With r²SCAN, we obtain for the hafnium ruthenium nitride Hf2Ru3N5 [I4/mmm] (remark: doubtful: two programs disagree under PBEsol) a maximum local spin moment of 1.173 μB.
Calculations on C2H6Hg [P21/c] with optB88-vdW yield a theoretical direct band gap of 4.239 eV.